First-principles data

## CdPb2Zn2Se5 [R3m], in the CdHg2Zn2Se5 lattice
PBEsol results
computed band-gap energy: 0.72 eV